First-principles data

| formula | symmetry | case | theory | remark | result |
|---|---|---|---|---|---|
| monoclinic HfO2 | P21/c | Al on Hf's site next to Si on Hf's site | HSE06 | the host may rearrange around Al_Hf–Si_Hf(+2); shallow levels aren't counted | highest thermodynamically stable charge state 2 e |
| hexagonal MgCN2 | #194 | P_N defect | r2SCAN with HSE06 band edges | further charges may be stable | charge-state transition level (1+/0) referenced to the VBM 1.11 eV; charge-state transition level (1+/0) under the CBM 3.86 eV |